InAlP2 (P-4m2) with Si on 12.5% of the In sites (1.4×10²¹ cm⁻³), ordered alloy, periodic array of neutral dopants, at the undoped r2SCAN lattice, no spin-orbit coupling / TASK on r2SCAN geometries (remark: the same calculation in HSE06 missed its lab check; the band is ill-defined at some k-points; the Fermi level is uncertain; the sampled k-points may miss some valleys) / Fermi level above the valence band edge 2.726 eV
HCOOH adsorbed on Ir(111) precovered with 1.9 (MeCp) per nm², 1.61 nm² cell / rev-vdW-DF2 / net Bader charge on the adsorbate -0.06 e / work function change on adsorption -0.25 eV / highest harmonic wavenumber of the adsorbate 2964 cm-1